Simulation summary

| Crystal | Space group | Case | Theory | Result |
|---|---|---|---|---|
| BaIrZn<sub>2</sub> | Cmcm | (100) surface | the study of adsorption in HSE06 (starting from r2SCAN's structures) | HSE06 adsorption energy of C 3.14 eV; HSE06 adsorption energy of O -0.79 eV; HSE06 adsorption energy of C relative to that of O 3.936 eV |
| chalcopyrite LiInSe<sub>2</sub> | - | (110) surface | the study of adsorption in HSE06 (starting from r2SCAN+rVV10's structures) | HSE06 adsorption energy of C 5.71 eV |